We ran PBE0@PBE on GaP (gallium phosphide) and found that its computed band gap is 2.9 eV. In experiments on GaP (F-43m), the band gap is 2.25 eV (zincblende, indirect).